Simulation summary

- rhombohedral AlY3N4 (R3m, rhombohedral): HISS calculated energy band gap 3.31 eV